{"formula": "dissociation of adsorbed SiH(CH3)3 into adsorbed Si(CH3)3 and H on Cl-precovered Mo(110) (8.0 Cl atoms per nm²)", "case": "1.12 nm² cell", "xc": "optB88-vdW//rev-vdW-DF2", "remark": "the same calculation in rev-vdW-DF2 missed its lab check on clean surfaces' barriers; the layer rearranges into a higher form than its reference, and a lower one may exist", "forward barrier Ea,fwd, referenced to the adsorbed reactant [eV]": 0.79, "transition-state energy referenced to the vapor-phase reactant [eV]": 0.30}
{"formula": "SiH2Cl2* → SiHCl2* + H* on Si-terminated NiSi2(111) with 15.6 Si/nm² preadsorbed", "case": "1.15 nm² cell", "xc": "RPBE//rev-vdW-DF2", "remark": "the reactant is unbound in this method, so this means little", "forward barrier Ea,fwd, referenced to the adsorbed reactant [eV]": 0.96}
{"formula": "surface reaction CH3CH2OH* → CH2CH2OH* + H* over Ir(111) at a Me-amd coverage of 2.5 per nm²", "case": "1.61 nm² cell, Me-amd: N,N'-dimethylacetamidinate", "xc": "RPBE//rev-vdW-DF2", "forward barrier Ea,fwd, referenced to the adsorbed reactant [eV]": 1.45, "Ea of the reverse step, with the products adsorbed apart as the reference [eV]": 0.52}
{"formula": "Si2Cl6* → SiCl2SiCl3* + Cl* step on Si-terminated t-MoSi2(112) at a N(CH3)2 precoverage of 3.2 nm⁻²", "case": "1.24 nm² cell", "xc": "RPBE//rev-vdW-DF2", "remark": "the barrier may be too low, as DFT didn't follow the whole path; the reactant is unbound in this method, so this means little", "forward barrier Ea,fwd, referenced to the adsorbed reactant [eV]": 1.02}
{"formula": "the reaction C2* → 2 C* on Si/Ti-terminated Ti5Si3(0001)", "xc": "r²SCAN+rVV10//rev-vdW-DF2", "remark": "the same calculation in rev-vdW-DF2 missed its lab check; run without spin, with rev-vdW-DF2's change with spin added; the program warned about an electronic state; an adsorbed atom has sunk below the surface", "forward barrier Ea,fwd, referenced to the adsorbed reactant [eV]": 0.42}
{"formula": "the reaction Ru(CH3NC(CH3)NCH2)(Me-amd)* → Ru(Me-amd)* + CH3NC(CH3)NCH2* on Ru(10-15)", "case": "Me-amd: N,N'-dimethylacetamidinate", "xc": "r²SCAN+rVV10//rev-vdW-DF2", "remark": "the same calculation in rev-vdW-DF2 missed its lab check", "forward barrier Ea,fwd, referenced to the adsorbed reactant [eV]": 0.23}
{"formula": "the reaction CoCp(CO)2* → Co(cyclo[CCHCHCHCH])(CO)2* + H* on Co/Si-terminated CoSi2(110)", "xc": "RPBE//rev-vdW-DF2", "remark": "it probably has a faster way to split", "forward barrier Ea,fwd, referenced to the adsorbed reactant [eV]": 1.02, "transition-state energy referenced to the vapor-phase reactant [eV]": 0.74}
{"formula": "reaction AlH2(hfac)* → AlH2* + hfac* on Al/Cu-terminated θ-CuAl2(101)", "case": "hfac: hexafluoroacetylacetonate", "xc": "RPBE//rev-vdW-DF2", "remark": "the saddle has no imaginary mode on a rigid slab; the surface itself rearranges; the barrier may be too low, as DFT didn't follow the whole path; DFT didn't follow the whole path", "forward barrier Ea,fwd, referenced to the adsorbed reactant [eV]": 1.11, "transition-state energy referenced to the vapor-phase reactant [eV]": 0.81}
{"formula": "reaction Cu(hfac)(vtms)* → Cu(hfac)* + vtms* on Cu(111)", "case": "hfac: hexafluoroacetylacetonate, vtms: vinyltrimethylsilane, SiC5H12", "xc": "RPBE//rev-vdW-DF2", "remark": "only an estimate, as no saddle converged; the reactant is unbound in this method, so this means little", "forward barrier Ea,fwd, referenced to the adsorbed reactant [eV]": 1.38}
{"formula": "the reaction N2H4* → 2 NH2* on Rh(211) precovered with 1.7 (Cp) per nm²", "case": "1.78 nm² cell", "xc": "optB88-vdW//rev-vdW-DF2", "remark": "the same calculation in rev-vdW-DF2 missed its lab check on clean surfaces' barriers; the search may have missed a lower arrangement of the layer", "forward barrier Ea,fwd, referenced to the adsorbed reactant [eV]": 0.30, "Ea of the reverse step, with the products adsorbed apart as the reference [eV]": 2.57}
{"formula": "the reaction Ti(CH3CH(CH3)O)4* → Ti(CH3CH(CH3)O)3* + CH3CH(CH3)O* on Si-terminated C54-TiSi2(111) precovered with 7.7 CH3 per nm²", "case": "1.82 nm² cell", "xc": "optB88-vdW//rev-vdW-DF2", "remark": "the same calculation in rev-vdW-DF2 missed its lab check on clean surfaces' barriers; the surface itself rearranges; an adsorbed state may be short-lived; the layer rearranges into a higher form than its reference, and a lower one may exist; a lower path, on which other bonds change too, may exist", "forward barrier Ea,fwd, referenced to the adsorbed reactant [eV]": 2.80}
{"formula": "bond-breaking step that turns adsorbed CHCCH into adsorbed CHCC plus hydrogen adatom on Al/Ru-terminated RuAl(110)", "xc": "optB88-vdW//rev-vdW-DF2", "remark": "the same calculation in rev-vdW-DF2 missed its lab check", "forward barrier Ea,fwd, referenced to the adsorbed reactant [eV]": 0.63}
{"formula": "H2* → 2 H* on aluminum/rhodium-terminated RhAl(110) precovered with 8.9 CH3* per square nanometre", "case": "1.01 nm² cell", "xc": "optB88-vdW//rev-vdW-DF2", "remark": "the same calculation in rev-vdW-DF2 missed its lab check on clean surfaces' barriers; getting through the layer probably has a higher barrier", "forward barrier Ea,fwd, referenced to the adsorbed reactant [eV]": 0.30, "Ea of the reverse step, with the products adsorbed apart as the reference [eV]": 0.32, "transition-state energy referenced to the vapor-phase reactant [eV]": 0.22}
{"formula": "reaction NiCp(NO)* → Ni(Cp)* + NO* on Al/Ni-terminated NiAl(110) precovered with 10.7 H per nm²", "case": "0.94 nm² cell", "xc": "RPBE//rev-vdW-DF2", "remark": "the layer rearranges into a higher form than its reference, and a lower one may exist; the barrier may be too high, as the path starts above the reactants' lowest state", "forward barrier Ea,fwd, referenced to the adsorbed reactant [eV]": 1.03}
{"formula": "reaction (Cp)* → cyclo[CCHCHCHCH]* + H* on Sc/Si-terminated ScSi(010) (axes c < a < b)", "xc": "optB88-vdW//rev-vdW-DF2", "remark": "the same calculation in rev-vdW-DF2 missed its lab check", "forward barrier Ea,fwd, referenced to the adsorbed reactant [eV]": 1.62}
{"formula": "the reaction SiHCl3* → SiCl3* + H* on Ni/Si-terminated NiSi(111) precovered with 1.9 acac per nm²", "case": "1.54 nm² cell, acac: acetylacetonate", "xc": "rev-vdW-DF2", "remark": "this method missed its lab check on clean surfaces' barriers", "forward barrier Ea,fwd, referenced to the adsorbed reactant [eV]": 0.42, "transition-state energy referenced to the vapor-phase reactant [eV]": -0.06}